DFT results

With DFT (LDA), we obtain for ScAgF4 (010) [P2_1/c, No. 14] (7.8 Å thick layer) a conduction band minimum below the vacuum level of 4.4 eV.